| Formula | Symmetry | Method | Shear elastic modulus [GPa] | Young's modulus [GPa] | expt. |
|---|---|---|---|---|---|
| Zr$_3$NbC$_4$ | R-3m | DFT-r2SCAN | 187 | 450 | - |
| CdSnSbP | I2$_1$2$_1$2$_1$ | r2SCAN+rVV10 | 24 | 62 | - |
| MnSe$_2$O$_5$ | C2/c | r2SCAN+U | 24 | 60 | - |
| ScMn$_3$Rh$_3$P$_4$ | P-6m2 | DFT-r2SCAN | 83 | 209 | - |
| ZnGa$_2$GeN$_4$ | I-42m | DFT-r2SCAN | 108 | 273 | - |
| kurnakovite (MgB$_3$O$_3$(OH)$_5$·5H$_2$O) | - | r2SCAN+rVV10 | 21 | 54 | - |
| MgNi$_2$F$_6$ | P-31m | r2SCAN+U | 51 | 131 | - |
| irarsite (IrAsS) | P2$_1$3 | DFT-r2SCAN | 123 | 301 | - |
| Pt5B2 | C2/c | DFT-r2SCAN | 34 | 98 | - |
| CdSiP$_2$ | I-42d | DFT-r2SCAN | 43 | 109 | - |
| SrGa$_{12}$O$_{19}$ | P6$_3$mc | DFT-r2SCAN | 83 | 217 | - |
| Mg$_2$Co$_5$GeB$_2$ | P4/mbm | DFT-r2SCAN | 106 | 263 | - |
| Tc$_2$Fe$_4$Ga$_2$C | P4/mmm | DFT-r2SCAN | 72 | 192 | - |
| Ba2MnTeO6 | Fm-3m | DFT-r2SCAN | 69 | 175 | - |
| AlSiCN | Pmm2 | r2SCAN+rVV10 | 158 | 380 | - |
| SrIr$_2$Al$_3$ | Cmcm | DFT-r2SCAN | 51.9 | 135 | - |
| MnCoAl2 | I4/mmm | DFT-r2SCAN | 84 | 209 | - |
| magnesite (MgCO$_3$) | R-3c | DFT-r2SCAN | 72 | 179 | shear modulus = 68 GPa (magnesite), Young's modulus = 169.7 GPa (magnesite) |
| Sc$_5$Co$_2$ | C2/c | DFT-r2SCAN | 23 | 63 | - |
| delafossite CuGaO$_2$ | R-3m | r2SCAN+rVV10 | 66 | 178 | - |
| MgNi$_2$O$_3$ | P-3m1 | DFT-r2SCAN | 113 | 284 | - |
| beta-HgS | F-43m | r2SCAN+rVV10 | 13 | 36.6 | - |
| CaTh$_3$N$_4$ | Pm-3m | r2SCAN+rVV10 | 89 | 228 | - |
| Bi$_3$AsTe$_3$ | P2$_1$/m | r2SCAN+rVV10 | 18.3 | 45 | - |
| LaAu | Pm-3m | DFT-r2SCAN | 20 | 55 | - |
| rock salt LaSb | Fm-3m | r2SCAN+rVV10 | 34 | 84 | - |
| Ta$_2$CoB$_2$ | P4/mbm | DFT-r2SCAN | 184 | 452 | - |
| TaCu3 | Fm-3m | DFT-r2SCAN | 54 | 149 | - |
| Be$_4$Te$_3$Se | P-4m2 | DFT-r2SCAN | 45 | 110 | - |
| YFe$_8$Al$_4$ | I4/mmm | DFT-r2SCAN | 64 | 164 | - |
| CdGa$_2$GeN$_4$ | I-42m | DFT-r2SCAN | 91 | 234 | - |
| GaCr$_3$S$_6$ | I4$_1$/amd | DFT-r2SCAN | 42 | 106 | - |